{"formula": "In4HgTe3", "sg": "P2/c, #13", "case": "Hg_{In}[0] center (next to 2 Hg and 4 Te), 32-atom supercell, elemental reference states", "xc": "r²SCAN", "formation energy [eV]": 0.3}
{"formula": "Co2PtNi2Al3", "sg": "Cmmm, #65", "case": "V_{Ni}[0] center, 32-atom supercell, elemental reference states", "xc": "PBEsol", "formation energy [eV]": 0.6}
{"formula": "BaSrAgSb", "sg": "F-43m", "case": "neutral Ba vacancy, 32-atom cell, from the pure elements", "xc": "BEEF-vdW", "remark": "doubtful: it includes the strain energy of another functional's geometry", "formation energy [eV]": 2.3}
{"formula": "Sr2Pt3GaSi4", "sg": "P-4m2", "case": "neutral Ga-on-Si antisite (site 2 of 3), 30-atom cell, from the pure elements", "xc": "PET-MAD-S 1.6 (machine-learned potential)", "formation energy [eV]": 0.1}
{"formula": "In5GaN5Sb", "sg": "P3m1, #156", "case": "V_{N}[0] center (site 2 of 5), 36-atom supercell, elemental reference states", "xc": "WC", "remark": "doubtful: it includes the strain energy of another functional's geometry", "formation energy [eV]": 1.7}
{"formula": "In4Ga2PAs5", "sg": "Pmm2, #25", "case": "V_{In}[0] center (site 1 of 4), 24-atom supercell, elemental reference states", "xc": "r²SCAN", "remark": "doubtful: it includes the strain energy of another functional's geometry", "formation energy [eV]": 3.9}
{"formula": "Sn2ZnO3", "sg": "Pmn2_1, #31", "case": "V_{Zn}[0] center, 24-atom supercell, elemental reference states", "xc": "rVV10", "formation energy [eV]": 2.7}
{"formula": "Ti2TaB6", "sg": "P-31m, #162", "case": "V_{Ti}[0] center, 54-atom supercell, elemental reference states", "xc": "r²SCAN", "formation energy [eV]": 3.5}
{"formula": "Mg4Au3Ge", "sg": "P4/mmm, #123", "case": "Mg_{Au}[0] center (next to 6 Au and 8 Mg), 32-atom supercell, elemental reference states", "xc": "PBEsol", "formation energy [eV]": 1.0}
{"formula": "CdZn5O6", "sg": "P31m, #157", "case": "V_{O}[0] center (site 3 of 3), 36-atom supercell, elemental reference states", "xc": "HSE06", "remark": "doubtful: it includes the strain energy of another functional's geometry", "formation energy [eV]": 3.6}
{"formula": "ordered ZnS0.125Se0.125Te0.75", "sg": "Pmm2, #25", "case": "V_{Te}[0] center (site 2 of 3), 32-atom supercell, elemental reference states", "xc": "MACE-MPA-0+D3(BJ) (machine-learned potential)", "formation energy [eV]": 3.1}
{"formula": "ordered Cd0.8Zn0.2S0.6Se0.4", "sg": "Cm, #8", "case": "V_{Cd}[0] center (site 2 of 4), 30-atom supercell, elemental reference states", "xc": "r2SCAN+SOC", "remark": "doubtful: it includes the strain energy of another functional's geometry", "formation energy [eV]": 3.8}